At the r2SCAN0 level, orthorhombic dysprosium aluminate shows an ε∞ of 3.59, a lowest zone-center optical phonon frequency of 104 cm⁻¹ and a frequency of the highest optical mode at the Γ point (LO–TO splitting included) of 790 cm⁻¹.